Computed values

With LAK, we obtain for InAg₂Mg (space group Fm3̄m, #225) (geometry optimized at the r²SCAN level) (remark: the lattice has imaginary phonons at 295 K in one or more functionals) a resistivity–mean free path product, constant-λ approximation of 12.3 ×10⁻¹⁶ Ω m².

Calculations on rutile TiO2 with 2 Ce for Ti in 8 formula units (one quasi-random cell, stress-free, space group P1, the ideal rutile cell's axes a ≤ b) with PBEsol (remark: the same calculation in r2SCAN+rVV10 missed its lab check; the rutile cell is partly reconstructed; the cell is polar, so this may be a frozen ferroelectric's response; undoped rutile TiO2 comes out much too soft) yield a soft TO mode frequency for E ∥ a of 56 1/cm, a b-axis soft-mode frequency of 49 1/cm, a soft-mode frequency (E ∥ c) of 196 1/cm, a soft-mode fraction of the ionic dielectric constant along a of 0.11, a ratio of the soft-mode dielectric strength to the ionic permittivity along b of 0.22 and a c-axis soft-mode contribution normalized to the c-axis ionic dielectric constant of 0.10.

With PBEsol ΔSCF on r2SCAN+rVV10 geometries, we obtain for a surface Ru atom (bonded to 9 Ru, and to Cl and W of the adsorbate; 0.1 Å above the adsorbate-free surface's top heavy atom; one of 2 alike) beside intact adsorbed WCl5 on bare Ru(0001) (coverage 0.99 per nm²) (remark: its lab check passed, but had no case like this; at best metastable, as a reacted form is lower) a Ru 3d5/2 core-electron binding energy (CEBE) from EF on a scale anchored to one measured line of 279.82 eV and a XPS chemical shift of Ru 3d5/2 from the substrate component of -0.17 eV.

With transition-state theory on HSE06-D3(BJ)//r2SCAN+rVV10, we obtain for the reaction O-H* + MoCp2H2 → O-MoH2(C5H5)* + CpH (MoCp2H2 = bis(cyclopentadienyl)dihydridomolybdenum) at a full inhibitor layer of bis(dimethylamino)dimethylsilane (bound by SiMe2(NMe2)2 + H* → SiC4H12N* + C2H7N; 1.8 per nm²) on amorphous Al₂O₃ with 7.2×10¹⁴ OH/cm² (at a gas pressure of 10 Pa, in a 1.11 nm² simulation cell) (remark: not checked against measurements; one patch of a glass that a learned potential made; the slab has a lower form; with estimated vibrations) a log10 of the net rate per site in s⁻¹ at 150 °C, ignoring competing reactions of -24.7, a log10 of the net rate per site in s⁻¹ at 250 °C, ignoring competing reactions of -20.2 and a log10 of the net rate per site in s⁻¹ at 350 °C, ignoring competing reactions of -17.1.

With r2SCAN+rVV10, we obtain for tetragonal Hf₀.₅Zr₀.₅O₂ (P42/nmc) with cation sites 3.12% occupied by Si and O sites 3.12% vacant, uncompensated (zero pressure, one Zr₁₆Hf₁₅SiO₆₂ SQS) (remark: this method missed its lab check) an orientationally averaged static dielectric constant, clamped cell of 45.7, a lowest principal clamped static permittivity ε^S of 20.9, a middle principal static relative permittivity at fixed strain of 54.6 and a maximum principal value of the clamped static dielectric tensor (constant strain) of 61.7.

Calculations on the reaction GeH4(g) → GeH3* + H* (dissociative adsorption) at the two atoms of one dimer (bare Si and bare Si) on biaxially strained (+1.5%) clean Si(001)-(2×1) (periodic surface cell, 2.44 nm²) with r2SCAN+rVV10 yield a length of the newly formed Ge-Si bond in the product of 2.39 Å and a length of the newly formed H-Si bond in the product of 1.49 Å.

With PBE0-D3(BJ), we obtain for the gas-phase reaction CdEt2 → CdHEt + C2H4 a magnitude of the imaginary vibrational frequency at the first-order saddle point of 935 1/cm, a breaking C-H bond length in the transition state of 1.652 Å, a breaking Cd-C bond length in the transition state of 2.340 Å and a TS Cd-H bond distance (bond being made) of 1.861 Å.

Calculations on acetic acid adsorbed on amorphous Ta₂O₅ with 4.7×10¹⁴ OH/cm² (simulation cell cross-section 1.27 nm²) with rev-vdW-DF2//r2SCAN+rVV10 (remark: not checked against measurements; one patch of a glass that a learned potential made; the slab has a lower form) yield an adsorption energy for molecular (undissociated) adsorption, negative if favourable of -1.42 eV.

With PBEsol + Boltzmann transport with a constant mean free path, we obtain for Tl₂Sr (space group P6₃/mmc, #194) (geometry optimized at the r²SCAN level) (remark: not checked against measurements) a three-axis average of the transverse orbital MR at a field-mean free path product of 100 T nm of 3.9 %, a three-axis average of the transverse orbital MR at a field-mean free path product of 1000 T nm of 110 %, an ordinary (orbital) longitudinal magnetoresistance averaged over three axes at a field–mean-free-path product of 100 T nm of 1.6 % and an ordinary (orbital) longitudinal magnetoresistance averaged over three axes at a field–mean-free-path product of 1000 T nm of 22 %.

With HSE06, we obtain for an As-for-O substitution in hafnium zirconate (HfZrO₄) (space group P2₁, #4) (ordered alloy, lattice site 2a, coordination shell Zr ×2, Hf ×1, O ×1 at avg. 2.21 Å) (remark: a charge may not be stable; the host's gap may be too narrow; not checked against measurements) a donor level (+1/0) above Ev of 3.30 eV, a donor level (+1/0) below Ec of 2.45 eV, an acceptor level (0/−1) above Ev of 3.32 eV and an acceptor level (0/−1) below Ec of 2.43 eV.

Calculations on an O atom (bonded to 2 In, 1 Ga and 1 Zn at 1.86 to 2.51 Å) in InGaZnO₄ with an amorphous structure (quenched sample no. 4, free of defects) with r2SCAN (remark: such values missed their lab check; a learned potential made the glass) yield an electric quadrupole coupling constant C_Q of the O-17 nucleus of -2.89 MHz and a quadrupole asymmetry parameter η of 0.54.

Calculations on 4-atom rhodium cluster on the (111) surface of copper (non-reacted adsorption configuration) with RPBE (remark: the same calculation in r2SCAN+rVV10 missed its lab check) yield an energy of the heaped or upright form less the flat-lying form of 1.12 eV.

Calculations on the reaction Mo(cht)(CO)3 → C10H7MoO3* + H* (by C-H scission, on the surface's metal atoms; Mo(cht)(CO)3 = tricarbonyl(cycloheptatriene)molybdenum) at a full inhibitor layer of butanethiol (bound by BuSH → C4H9S* + ½ H2; 5.6 per nm²) on bare TiN(100) (1.78 nm² cell, gas at 10 Pa) with transition-state theory on optB88-vdW//r2SCAN+rVV10 (remark: not checked against measurements; from a constrained structure, not a true saddle; its electronic state is in doubt; other bonds change too; the final products' energy is unknown; the inhibitors move aside, over an unknown barrier; the reference layer relaxed to a lower form; with estimated vibrations) yield a log10 of the net rate per site in s⁻¹ at 150 °C, ignoring competing reactions of -81.2, a log10 of the net rate per site in s⁻¹ at 250 °C, ignoring competing reactions of -66.3 and a log10 of the net rate per site in s⁻¹ at 350 °C, ignoring competing reactions of -56.1.

With B2GP-PLYP-D3(BJ)//ωB97X-D3(BJ), we obtain for the gas-phase dissociative ionization e⁻ + ZrCpBr3 → ZrBr3 + Cp⁺ + 2 e⁻ (remark: not checked against measurements) a thermochemical reaction threshold ΔE(0 K) of 12.68 eV.

Calculations on a free-standing slab model of the anatase (I41/amd) TiO₂ (101) surface containing 4 cation layers (1 adsorbed H₂O per face in a 2×1 cell (39 Å²)) with r2SCAN+rVV10 (remark: not checked against measurements) yield a mean metal–ligand bond distance ⟨d⟩ in metal layer 1 numbered from the surface and averaged over the two faces of 1.933 Å and a mean metal–ligand bond distance ⟨d⟩ in metal layer 2 numbered from the surface and averaged over the two faces of 1.943 Å.

With ωB97X-D3(BJ), we obtain for the vapor-phase ligand metathesis of RuOF₄ with BH₃ giving RuH(O)F₃ and BH₂F a d(B–F) of the new bond in the second product of 1.32 Å, a B–F Mayer bond order in the second product (new bond) of 1.21 and a net charge on B in the second product from Hirshfeld population analysis of 0.26 e.